Simulation summary

r2SCAN + transition-state theory with r2SCAN vibrations gives NiSi (#62) (off-stoichiometric, +0.2 at.% Si) (remark: this method missed its lab check on diffusion in compounds; a lower path may exist) a local Arrhenius slope at 300 °C, as an activation energy, of the net-transport (not tracer) diffusivity of Si in the b direction of 1.95 eV, a base-10 logarithm of the net-transport diffusion coefficient of silicon along [010], as distinct from its tracer value, in cm²/s at 100 °C of -32.0, a base-10 logarithm of the net-transport diffusion coefficient of silicon along [010], as distinct from its tracer value, in cm²/s at 300 °C of -22.6, a base-10 logarithm of the net-transport diffusion coefficient of silicon along [010], as distinct from its tracer value, in cm²/s at 400 °C of -20.1, a D_0,b(Si), net-transport diffusion coefficient, not tracer of 3e-06 cm²/s and an activation volume for net-transport (non-tracer) diffusion of Si along the b axis of 0.57 atomic volumes.
RPBE + transition-state theory with r2SCAN vibrations gives YSi (#63) (off-stoichiometric, +0.2 at.% Y) (remark: the same calculation in r2SCAN missed its lab check on diffusion in compounds; a lower path may exist) an activation energy for net-transport (not tracer) diffusion of Si along the a axis at 300 °C of 3.22 eV, a log₁₀(D_a / cm² s⁻¹) for net Si transport at 100 °C (non-tracer) of -45.8, a log₁₀(D_a / cm² s⁻¹) for net Si transport at 300 °C (non-tracer) of -30.6 and a log₁₀(D_a / cm² s⁻¹) for net Si transport at 400 °C (non-tracer) of -26.4.
RPBE + transition-state theory with r2SCAN vibrations predicts that CoSi2 (#225) (off-stoichiometric, +0.2 at.% Co) (remark: the same calculation in r2SCAN missed its lab check on diffusion in compounds; a lower path may exist) has a -d ln D/d(1/k_BT) at 300 °C, D being the net-transport (not tracer) diffusivity of Si of 3.38 eV.
RPBE + transition-state theory with r2SCAN vibrations predicts that IrSi (#62) (stoichiometric compound) (remark: the same calculation in r2SCAN missed its lab check on diffusion in compounds; the perfect crystal would probably distort at 0 K; a lower path may exist; the crystal distorts easily, so it may depend on the cell; may not be converged with the cell's size) has a local Arrhenius slope −k_B ∂ln D/∂(1/T) at 300 °C for net-transport, non-tracer D of Si along c of 3.16 eV, a log10 D_Si (cm²/s) at 100 °C, ∥ c, net transport, not tracer of -46.7, a log10 D_Si (cm²/s) at 300 °C, ∥ c, net transport, not tracer of -31.8 and a log10 D_Si (cm²/s) at 400 °C, ∥ c, net transport, not tracer of -27.7.
RPBE + transition-state theory with r2SCAN vibrations gives CaSi (#63) (off-stoichiometric, +0.2 at.% Si) (remark: the same calculation in r2SCAN missed its lab check on diffusion in compounds; a lower path may exist) a local Arrhenius slope −k_B ∂ln D/∂(1/T) at 300 °C for net-transport, non-tracer D of Si along c of 0.81 eV, a log10 D_Si (cm²/s) at 100 °C, ∥ c, net transport, not tracer of -17.5, a log10 D_Si (cm²/s) at 300 °C, ∥ c, net transport, not tracer of -13.7 and a log10 D_Si (cm²/s) at 400 °C, ∥ c, net transport, not tracer of -12.6.
PBEsol + transition-state theory with r2SCAN vibrations predicts that OsSi (#221) (off-stoichiometric, +0.2 at.% Si) (remark: the same calculation in r2SCAN missed its lab check on diffusion in compounds; a lower path may exist) has a -d ln D/d(1/k_BT) at 300 °C, D being the net-transport (not tracer) diffusivity of Si of 3.87 eV, a log₁₀(D / cm² s⁻¹) for net Si transport at 100 °C (non-tracer) of -53.6, a log₁₀(D / cm² s⁻¹) for net Si transport at 300 °C (non-tracer) of -37.6 and a log₁₀(D / cm² s⁻¹) for net Si transport at 400 °C (non-tracer) of -32.1.
r2SCAN + transition-state theory with r2SCAN vibrations predicts that Zr2Si (#140) (off-stoichiometric, +0.2 at.% Si) (remark: this method missed its lab check on diffusion in compounds; a lower path may exist) has a local Arrhenius slope −k_B ∂ln D/∂(1/T) at 300 °C for net-transport, non-tracer D of Si along c of 2.74 eV, a log10 D_Si (cm²/s) at 100 °C, ∥ c, net transport, not tracer of -39.6, a log10 D_Si (cm²/s) at 300 °C, ∥ c, net transport, not tracer of -26.7, a log10 D_Si (cm²/s) at 400 °C, ∥ c, net transport, not tracer of -23.1, a pre-exponential factor of the net-transport (non-tracer) diffusion coefficient of Si along the c axis of 0.003 cm²/s and an activation volume ΔV* of the net-transport diffusion coefficient of Si along c (not the tracer coefficient) of 0.27 atomic volumes.
PBEsol + transition-state theory with r2SCAN vibrations predicts that HfSi2 (Cmcm) (0.2 at.% excess Si) (remark: the same calculation in r2SCAN missed its lab check on diffusion in compounds; a lower path may exist) has a local Arrhenius slope −k_B ∂ln D/∂(1/T) at 300 °C for net-transport, non-tracer D of Si along c of 1.59 eV, a log10 D_Si (cm²/s) at 100 °C, ∥ c, net transport, not tracer of -23.7, a log10 D_Si (cm²/s) at 300 °C, ∥ c, net transport, not tracer of -16.2 and a log10 D_Si (cm²/s) at 400 °C, ∥ c, net transport, not tracer of -14.1.
RPBE + transition-state theory with r2SCAN vibrations gives Ta2Si (#140) (stoichiometric compound) (remark: the same calculation in r2SCAN missed its lab check on diffusion in compounds; a lower path may exist) an E_a(Si, ⊥ c, 300 °C) for net transport, non-tracer of 6.09 eV, a log10[D_Si (cm² s⁻¹)] for net mass transport, not tracer diffusion, at 100 °C, ⊥ c of -81.4, a log10[D_Si (cm² s⁻¹)] for net mass transport, not tracer diffusion, at 300 °C, ⊥ c of -52.7 and a log10[D_Si (cm² s⁻¹)] for net mass transport, not tracer diffusion, at 400 °C, ⊥ c of -44.7.
r2SCAN + transition-state theory with r2SCAN vibrations predicts that ZrSi2 (#63) (stoichiometric compound) (remark: this method missed its lab check on diffusion in compounds; a lower path may exist) has an activation energy for net-transport (not tracer) diffusion of Si along the a axis at 300 °C of 2.47 eV, a log₁₀(D_a / cm² s⁻¹) for net Si transport at 100 °C (non-tracer) of -34.1, a log₁₀(D_a / cm² s⁻¹) for net Si transport at 300 °C (non-tracer) of -22.5, a log₁₀(D_a / cm² s⁻¹) for net Si transport at 400 °C (non-tracer) of -19.2, a D_0 of Si along the a axis for net transport (not tracer diffusion) of 0.2 cm²/s and an a-axis diffusion activation volume of Si for net transport, not tracer diffusion of 0.88 atomic volumes.
r2SCAN + transition-state theory with r2SCAN vibrations gives W5Si3 (#140) (stoichiometric compound) (remark: this method missed its lab check on diffusion in compounds; leaves out a mechanism that could be faster; a lower path may exist) an E_a(Si, ⊥ c, 300 °C) for net transport, non-tracer of 6.72 eV, a log10[D_Si (cm² s⁻¹)] for net mass transport, not tracer diffusion, at 100 °C, ⊥ c of -87.6, a log10[D_Si (cm² s⁻¹)] for net mass transport, not tracer diffusion, at 300 °C, ⊥ c of -56.1, a log10[D_Si (cm² s⁻¹)] for net mass transport, not tracer diffusion, at 400 °C, ⊥ c of -47.3, a basal-plane Arrhenius prefactor of the net-transport diffusivity of Si, not tracer of 1000 cm²/s and a basal-plane activation volume ΔV* of the net-transport diffusion coefficient of Si (not the tracer coefficient) of 0.87 atomic volumes.
r2SCAN + transition-state theory with r2SCAN vibrations gives Mo3Si (#223) (off-stoichiometric, +0.2 at.% Mo) (remark: this method missed its lab check on diffusion in compounds; a lower path may exist) a -d ln D/d(1/k_BT) at 300 °C, D being the net-transport (not tracer) diffusivity of Si of 5.61 eV, a log₁₀(D / cm² s⁻¹) for net Si transport at 100 °C (non-tracer) of -78.7, a log₁₀(D / cm² s⁻¹) for net Si transport at 300 °C (non-tracer) of -52.3, a log₁₀(D / cm² s⁻¹) for net Si transport at 400 °C (non-tracer) of -44.9, a pre-exponential factor of the net-transport (not tracer) diffusion coefficient of Si of 0.001 cm²/s and an activation volume for net-transport (non-tracer) diffusion of Si of 0.76 atomic volumes.
PBEsol + transition-state theory with r2SCAN vibrations gives ScSi (#63) (off-stoichiometric, +0.2 at.% Sc) (remark: the same calculation in r2SCAN missed its lab check on diffusion in compounds; a lower path may exist) an activation energy for net-transport (not tracer) diffusion of Si along the a axis at 300 °C of 3.36 eV, a log₁₀(D_a / cm² s⁻¹) for net Si transport at 100 °C (non-tracer) of -47.5, a log₁₀(D_a / cm² s⁻¹) for net Si transport at 300 °C (non-tracer) of -31.6 and a log₁₀(D_a / cm² s⁻¹) for net Si transport at 400 °C (non-tracer) of -27.3.
r2SCAN + transition-state theory with r2SCAN vibrations predicts that Ru2Si (#62) (off-stoichiometric, +0.2 at.% Si) (remark: this method missed its lab check on diffusion in compounds; a lower path may exist) has a local Arrhenius slope at 300 °C, as an activation energy, of the net-transport (not tracer) diffusivity of Si in the b direction of 2.11 eV, a base-10 logarithm of the net-transport diffusion coefficient of silicon along [010], as distinct from its tracer value, in cm²/s at 100 °C of -34.5, a base-10 logarithm of the net-transport diffusion coefficient of silicon along [010], as distinct from its tracer value, in cm²/s at 300 °C of -24.5, a base-10 logarithm of the net-transport diffusion coefficient of silicon along [010], as distinct from its tracer value, in cm²/s at 400 °C of -21.8, a D_0,b(Si), net-transport diffusion coefficient, not tracer of 1e-06 cm²/s and an activation volume for net-transport (non-tracer) diffusion of Si along the b axis of 0.93 atomic volumes.
PBEsol + transition-state theory with r2SCAN vibrations gives Mo5Si3 (#140) (off-stoichiometric, +0.2 at.% Mo) (remark: the same calculation in r2SCAN missed its lab check on diffusion in compounds; a lower path may exist) a local Arrhenius slope −k_B ∂ln D/∂(1/T) at 300 °C for net-transport, non-tracer D of Si along c of 1.77 eV, a log10 D_Si (cm²/s) at 100 °C, ∥ c, net transport, not tracer of -27.6, a log10 D_Si (cm²/s) at 300 °C, ∥ c, net transport, not tracer of -19.3 and a log10 D_Si (cm²/s) at 400 °C, ∥ c, net transport, not tracer of -17.0.
PBEsol + transition-state theory with r2SCAN vibrations gives RhSi (Pnma) (stoichiometric crystal) (remark: the same calculation in r2SCAN missed its lab check on diffusion in compounds; a lower path may exist) an activation energy for net-transport (not tracer) diffusion of Si along the a axis at 300 °C of 3.97 eV, a log₁₀(D_a / cm² s⁻¹) for net Si transport at 100 °C (non-tracer) of -54.2, a log₁₀(D_a / cm² s⁻¹) for net Si transport at 300 °C (non-tracer) of -35.5 and a log₁₀(D_a / cm² s⁻¹) for net Si transport at 400 °C (non-tracer) of -30.3.
r2SCAN + transition-state theory with r2SCAN vibrations predicts that TiSi (Pnma) (0.2 at.% excess Ti) (remark: this method missed its lab check on diffusion in compounds; leaves out a mechanism that could be faster; a lower path may exist; uses lower magnetic states in which it wasn't relaxed) has an activation energy for net-transport (not tracer) diffusion of Si along the a axis at 300 °C of 3.10 eV, a log₁₀(D_a / cm² s⁻¹) for net Si transport at 100 °C (non-tracer) of -45.0, a log₁₀(D_a / cm² s⁻¹) for net Si transport at 300 °C (non-tracer) of -30.2, a log₁₀(D_a / cm² s⁻¹) for net Si transport at 400 °C (non-tracer) of -26.2, a D_0 of Si along the a axis for net transport (not tracer diffusion) of 0.001 cm²/s and an a-axis diffusion activation volume of Si for net transport, not tracer diffusion of 0.73 atomic volumes.
PBEsol + transition-state theory with r2SCAN vibrations predicts that LuSi (#63) (stoichiometric compound) (remark: the same calculation in r2SCAN missed its lab check on diffusion in compounds; a lower path may exist) has a local Arrhenius slope at 300 °C, as an activation energy, of the net-transport (not tracer) diffusivity of Si in the b direction of 4.71 eV, a base-10 logarithm of the net-transport diffusion coefficient of silicon along [010], as distinct from its tracer value, in cm²/s at 100 °C of -62.9, a base-10 logarithm of the net-transport diffusion coefficient of silicon along [010], as distinct from its tracer value, in cm²/s at 300 °C of -40.7 and a base-10 logarithm of the net-transport diffusion coefficient of silicon along [010], as distinct from its tracer value, in cm²/s at 400 °C of -34.5.
RPBE + transition-state theory with r2SCAN vibrations gives NbSi2 (#180) (stoichiometric compound) (remark: the same calculation in r2SCAN missed its lab check on diffusion in compounds; a lower path may exist) a local Arrhenius slope −k_B ∂ln D/∂(1/T) at 300 °C for net-transport, non-tracer D of Si along c of 2.98 eV, a log10 D_Si (cm²/s) at 100 °C, ∥ c, net transport, not tracer of -41.3, a log10 D_Si (cm²/s) at 300 °C, ∥ c, net transport, not tracer of -27.3 and a log10 D_Si (cm²/s) at 400 °C, ∥ c, net transport, not tracer of -23.4.
PBEsol + transition-state theory with r2SCAN vibrations gives ZrSi (#63) (stoichiometric compound) (remark: the same calculation in r2SCAN missed its lab check on diffusion in compounds; a lower path may exist) a local Arrhenius slope −k_B ∂ln D/∂(1/T) at 300 °C for net-transport, non-tracer D of Si along c of 3.16 eV, a log10 D_Si (cm²/s) at 100 °C, ∥ c, net transport, not tracer of -44.5, a log10 D_Si (cm²/s) at 300 °C, ∥ c, net transport, not tracer of -29.6 and a log10 D_Si (cm²/s) at 400 °C, ∥ c, net transport, not tracer of -25.5.
PBEsol + transition-state theory with r2SCAN vibrations gives CaSi2 (R-3m) (0.2 at.% excess Ca) (remark: the same calculation in r2SCAN missed its lab check on diffusion in compounds; a lower path may exist; may not be converged with the cell's size) a local Arrhenius slope −k_B ∂ln D/∂(1/T) at 300 °C for net-transport, non-tracer D of Si along c of 4.11 eV, a log10 D_Si (cm²/s) at 100 °C, ∥ c, net transport, not tracer of -56.3, a log10 D_Si (cm²/s) at 300 °C, ∥ c, net transport, not tracer of -36.7 and a log10 D_Si (cm²/s) at 400 °C, ∥ c, net transport, not tracer of -31.4.
r2SCAN + transition-state theory with r2SCAN vibrations gives Ni2Si (Pnma) (0.2 at.% excess Ni) (remark: this method missed its lab check on diffusion in compounds; a lower path may exist) a local Arrhenius slope −k_B ∂ln D/∂(1/T) at 300 °C for net-transport, non-tracer D of Si along c of 2.54 eV, a log10 D_Si (cm²/s) at 100 °C, ∥ c, net transport, not tracer of -37.1, a log10 D_Si (cm²/s) at 300 °C, ∥ c, net transport, not tracer of -25.2, a log10 D_Si (cm²/s) at 400 °C, ∥ c, net transport, not tracer of -21.9, a pre-exponential factor of the net-transport (non-tracer) diffusion coefficient of Si along the c axis of 0.001 cm²/s and an activation volume ΔV* of the net-transport diffusion coefficient of Si along c (not the tracer coefficient) of 1.15 atomic volumes.
PBEsol + transition-state theory with r2SCAN vibrations gives TaSi2 (P6222) (stoichiometric crystal) (remark: the same calculation in r2SCAN missed its lab check on diffusion in compounds; a lower path may exist) a local Arrhenius slope −k_B ∂ln D/∂(1/T) at 300 °C for net-transport, non-tracer D of Si along c of 2.97 eV, a log10 D_Si (cm²/s) at 100 °C, ∥ c, net transport, not tracer of -41.6, a log10 D_Si (cm²/s) at 300 °C, ∥ c, net transport, not tracer of -27.6 and a log10 D_Si (cm²/s) at 400 °C, ∥ c, net transport, not tracer of -23.7.
RPBE + transition-state theory with r2SCAN vibrations predicts that VSi2 (#180) (off-stoichiometric, +0.2 at.% V) (remark: the same calculation in r2SCAN missed its lab check on diffusion in compounds; leaves out a mechanism that could be faster; a lower path may exist) has a local Arrhenius slope −k_B ∂ln D/∂(1/T) at 300 °C for net-transport, non-tracer D of Si along c of 1.97 eV, a log10 D_Si (cm²/s) at 100 °C, ∥ c, net transport, not tracer of -28.9, a log10 D_Si (cm²/s) at 300 °C, ∥ c, net transport, not tracer of -19.6 and a log10 D_Si (cm²/s) at 400 °C, ∥ c, net transport, not tracer of -17.0.